DFT results

| Compound | Symmetry | Case | Functional | Remark | Result |
|---|---|---|---|---|---|
| R3m-structured InGaZnO4 with 4.9×10²⁰ Hf atoms per cubic centimeter in place of 4% of its Zn atoms | - | crystal with Ga and Zn in separate layers, periodic array of neutral dopants, at the undoped r2SCAN lattice, no spin-orbit coupling | TASK on r2SCAN geometries | not checked against measurements | Fermi level position above the conduction band edge of the undoped host in the rigid-band approximation (RBA) at the same electron count 1.051 eV; DOS at the Fermi level in the rigid-band approximation (undoped host, same electron density) 1.7e+21 per eV per cm³ |
| NO adsorbed on Ir(111) precovered with 1.9 hfac per nm² | - | 1.61 nm² cell, hfac: hexafluoroacetylacetonate | RPBE//rev-vdW-DF2 | the same calculation in rev-vdW-DF2 missed its lab check on clean surfaces; the clean surface's cell may differ in width | weakening of adsorption relative to the clean surface (positive if weaker) 0.21 eV |
| α-quartz SiO2(0001), 9.7 geminal silanols/nm², after OH → Cl exchange of 9.7 per nm² | - | one impact of a neutral 25 eV Ar atom, incident along the normal, on a line that passes 1.93 Å from Cl 0.7 Å above the top and 0.54 Å from O 1.4 Å below the top, slab at 0 K, depths below the host's highest atom, negative above it | r2SCAN molecular dynamics | the total energy wasn't well conserved; one trajectory, not a mean | ΔPE at 39.6 fs 10.77 eV; ΔPE at 116.7 fs 12.66 eV; ΔPE at 228.9 fs 10.41 eV; ΔPE at 354.8 fs 9.36 eV; ΔPE at 518.5 fs 6.27 eV |
| interstitial hydrogen in amorphous indium zinc oxide (In:Zn = 2:1) | - | 168-atom sample no. 5 | HSE06 + transition-state theory with r2SCAN prefactors | a learned potential made the glass; the activation energy is too high, to judge by measurements | log10 of the frequency factor D0 for diffusion in cm²/s, charge +1, 100–400 °C -0.9 |
| orthorhombic Pmc2₁ MgZnO2 with Mo at 1.3×10²¹ cm⁻³ on 6.25% of Mg sites | - | ordered alloy, periodic array of neutral dopants, at the undoped r2SCAN lattice, site symmetry 1, no spin-orbit coupling | LAK on r2SCAN geometries | not checked against measurements; another form is close in energy, and other methods may prefer it | Fermi energy EF above the conduction-band minimum (CBM) 0.957 eV |
| hydroxylated wurtzite ZnO(10-10), with 3.0 terminal OH, 3.0 bridging OH and 3.0 H2O per nm² | - | reaction O-H* + WF6 → O-WF5* + HF (first ligand exchange), 1.34 nm² cell | transition-state theory on RPBE//r2SCAN+rVV10 | r2SCAN+rVV10 missed its lab check on barriers; other bonds change too | log10 of the rate in s⁻¹ per unoccupied site for gas-phase reactant at 1 Torr crossing the barrier at 300 °C -3.5; log10 of the rate in s⁻¹ per unoccupied site for gas-phase reactant at 1 Torr crossing the barrier at 400 °C -2.8; common logarithm of the rate constant in s⁻¹ for the adsorbed reactant to cross the barrier at 100 °C 3.9; common logarithm of the rate constant in s⁻¹ for the adsorbed reactant to cross the barrier at 200 °C 5.9; common logarithm of the rate constant in s⁻¹ for the adsorbed reactant to cross the barrier at 300 °C 7.1; common logarithm of the rate constant in s⁻¹ for the adsorbed reactant to cross the barrier at 400 °C 8.0 |
| bare WC(0001), ending in W | - | ordered monolayer of the carboxylic acid C13H26O2 (R-COOH → RCOO* + ½ H2, R = dodecyl) | BEEF-vdW on rev-vdW-DF2 geometries | not checked against measurements; a small difference, which magnifies errors; at one density or more, a carboxylate has bent over, and binds through its carbon too | reaction energy per additional molecule as coverage goes from 3.90 to 4.55 nm⁻² (negative if favourable) -1.2 eV; reaction energy per additional molecule as coverage goes from 4.55 to 5.47 nm⁻² (negative if favourable) -2.3 eV |
| baddeleyite (zirconium dioxide) | - | pair made of tantalum incorporated on the zirconium sublattice and yttrium incorporated on the zirconium sublattice, charge -1, spin 1/2, about C1 symmetry, nucleus: Zr with 7 O at 2.05 to 2.28 Å, 3.43 Å from the atom with the most spin | PBEsol on HSE06 geometries | not checked against measurements | ⁹¹Zr quadrupole coupling constant CQ -22.3 MHz |
| atom of molybdenum in place of silicon at the coincidence boundary between Si-terminated (111) CoSi2 and N-terminated (0001) TaN of the WC structure type | - | substituting for Si 2.3 Å from the interface plane, one solute atom per 0.86 nm², matched at 7:12 surface cells, rotated by 10.9°, TaN strained by -2.2% and -2.2% | r2SCAN | not checked against measurements; an idealized interface, with no sites tried inside the TaN; a lower structure may exist; the clean interface may be only metastable | impurity segregation energy with respect to a substitutional lattice site in bulk CoSi2 (negative if bound) 0.15 eV |
| NH2(ads) → NH(ads) + H(ads) on Al/Cu-terminated η2-CuAl(001) in the b < c < a axis setting | - | - | RPBE//rev-vdW-DF2 | - | ETS − EIS, with the adsorbed reactant as initial state 1.61 eV |
| pre-reaction complex of the gas-phase oxidative addition RhH(PF3)3 + HI → RhH2I(PF3)3 | - | singlet | r2SCAN-D4//ωB97X-D3(BJ) | not checked against measurements | relative enthalpy at 298 K (vs. separated reactants) -47.3 kJ mol⁻¹ |
| zincblende gallium(III) arsenide | F-43m, No. 216 | pair made of selenium incorporated on the arsenic sublattice and a vacant gallium site, charge -1, spin 1/2, about Cs symmetry, nucleus: As with 4 Ga at 2.45 to 2.49 Å, 4.17 Å from the atom with the most spin, mean of 2 alike | PBEsol on HSE06 geometries | probably depends on the cell's size; the isotropic part lacks core polarization; in a test radical the isotropic part was over 25% off the all-electron value | ⁷⁵As isotropic hyperfine coupling constant a_iso 15.1 MHz; ⁷⁵As anisotropic HFCC (A∥ − A_iso)/2 14.8 MHz |